| Compound | Case | Theory | Bader atomic charge of the Ru atom taking part in the reaction, at the transition state [e] | Bader atomic charge of the C atom taking part in the reaction, at the transition state [e] | Bader atomic charge of the H atom taking part in the reaction, at the transition state [e] |
|---|---|---|---|---|---|
| pristine Ru(0001) | reaction HfCp(NMe2)3 → C11H22HfN3* + H* (by C-H scission; HfCp(NMe2)3 = (cyclopentadienyl)tris(dimethylamido)hafnium) at a full inhibitor layer of (dimethylamino)trimethylsilane (bound by SiMe3(NMe2) → SiC5H14N* + ½ H2; 1.9 per nm²), less one molecule per cell,, 1.57 nm² supercell | r²SCAN+rVV10 | 0.04 | 0.22 | -0.02 |